First-principles data

* Cu at the Σ19 (331)[1-10] symmetric tilt grain boundary in fcc Al, interstitial, 2.88 solute atoms/nm²: PBEsol + Landauer transport (remark: the same calculation in r2SCAN missed its lab check on pure metals' clean boundaries; may not be converged) ΔRA relative to the clean boundary 0.053 fΩ m², resistance–area product (RA) 0.391 fΩ m², average electron reflection coefficient 36.3 %, Landauer conductance per unit cross-sectional area 0.9284 ×10¹⁵ S/m²
* amorphous Ga-Zn-O with Ga:Zn = 2:1, Ga atom (bonded to 4 O; 3.54 Å from the defect) at an O vacancy holding one H (charge +1; as H on metal; the missing O was bonded to 2 Ga and 2 Zn; nearest metals Ga at 2.2 Å, Zn at 2.4 Å, Ga at 2.4 Å, Zn at 2.6 Å and Ga at 3.5 Å): DFT-r2SCAN (remark: such values missed their lab check; a learned potential made the glass) quadrupole interaction constant C_Q of the ⁷¹Ga nucleus -14.0 MHz, quadrupole asymmetry parameter η 0.57
* one oxygen atom introduced into the amorphous W64B20N16 structure, in one cell, at the highest saddle of the easiest endless path, with nearby atoms W 1.97, W 2.02, W 2.05, W 2.36 Å away: DFT-r2SCAN (remark: a learned potential made the glass; no mode is imaginary here, as the unstable one also moves the host) wavenumber of the lowest of three localised oxygen modes in a rigid host 119 cm-1, ν2 of O (fixed host, ν1 ≤ ν2 ≤ ν3) 516 cm-1, highest of the three O vibrational frequencies with host atoms fixed 687 cm-1
* amorphous oxide with a metal composition of In:Ga:Zn = 1:1:2, O atom (bonded to 1 In and 2 Ga; 2.95 Å from the defect) at an O vacancy holding one H (charge +1; as H on metal; the missing O was bonded to 1 Ga and 2 Zn; nearest metals Ga at 1.9 Å, Zn at 1.9 Å, Zn at 2.5 Å, Ga at 3.3 Å and Zn at 3.4 Å): DFT-r2SCAN (remark: such values missed their lab check; a learned potential made the glass) nuclear quadrupole coupling constant C_Q of ¹⁷O 5.93 MHz, quadrupole asymmetry parameter η 0.20